Within DFT (PBEsol), CrFeSi₂ in P2₁, #4 (+1.5% uniaxial strain along [100]) is found to have a DOS within ~0.2 eV of EF of 0.929 states/eV per atom, a degree of spin polarisation around EF of 2.69 %, a largest local magnetic moment (spin contribution) of 0.405 μB, an E_strain of 2.267 meV per atom and an applied uniaxial stress (σ > 0 for tension) of 4.221 GPa.

Pt₄S₃Se₅ in P3m1, #156 (P3m1 order with 38% unlike pairs) was studied in optB88-vdW (remark: doubtful: it includes the strain energy of another functional's geometry), where its formation energy from the elements equals -0.40 eV per atom.

Within PET-MAD-S 1.6 (machine-learned potential), Cs2LiInI6 in P4/mmm is found to have a Hill shear modulus of 8.63 GPa, a Hill-averaged Young's modulus of 21.29 GPa, a C11 of 36.18 GPa, a C12 of 6.45 GPa, a C13 of 4.97 GPa and a C33 of 19.70 GPa.

MoWSeTe₃ in P3m1, #156 (+1% biaxial strain in the (0001) plane) was studied in rev-vdW-DF2, where its E_strain equals 2.338 meV per atom and its average in-plane stress (tensile positive) equals 1.597 GPa.

HfSi₃O₈ in P3m1, #156 was studied in RPBE (remark: doubtful: it includes the strain energy of another functional's geometry), where its formation energy from the elements equals -2.69 eV per atom.

Sn₆As₃I₂Cl in C2/m, #12 (at 1 GPa) was studied in DFT (PBE), where its maximum first-shell bond length around arsenic equals 2.949 Å and its ΔV/V0 equals -2.586 %.

Within DFT (PBEsol), Mn in Fm3̄m, #225 is found to have a calculated density of 8.809 g cm⁻³, a mean nearest-neighbor separation of 2.447 Å, a lattice parameter a of 3.460 Å and a ⟨d⟩ from the Mn site to its 12 NNs of 2.447 Å. In the lab, Mn (α, I-43m) shows a density of 7.47 g/cm³ (293 K).

Within rev-vdW-DF2, orthorhombic GeS in Pnma (-2% uniaxial strain along [010]) is found to have a maximum first-shell bond length around germanium of 2.471 Å and an avg. transverse strain εT of 1.134 %.

Pb₄SSe₂Te in Pm, #6 was studied in r2SCAN+rVV10 (remark: doubtful), where its direction-averaged hole mass mh (harmonic mean) equals 0.178 m0.

Within r2SCAN meta-GGA, MgO in Fm3̄m, #225 (at 3 GPa) is found to have an electron effective mass m* of 0.37 m0.

WTeO₆ in P2₁/c, #14 was studied in DFT-LDA, where its calculated band gap equals 1.81 eV.

Within r2SCAN meta-GGA, HfPbSb₂S₂ in P4mm, #99 (remark: doubtful) is found to have a DOS within ~0.2 eV of EF of 0.017 states/eV per atom.

Ni₃CoSi₄ in R3, #146 (+2% biaxial strain in the (0001) plane, other dimensions held) was studied in r2SCAN meta-GGA, where its DOS within ~0.2 eV of EF equals 0.291 states/eV per atom.

Within r2SCAN meta-GGA, HfTiPb₂O₆ in Pmm2, #25 (remark: doubtful: it includes the strain energy of another functional's geometry) is found to have a formation energy from the elements of -2.70 eV per atom.

Cd₄SeTe₃ in Pm, #6 was studied in bond-order (force field), where its volume equals 32.3 Å³ per atom.

Within GLLB-SC, AlScO₃ in R32, #155 (remark: doubtful) is found to have an electron effective mass m* of 1.06 m0.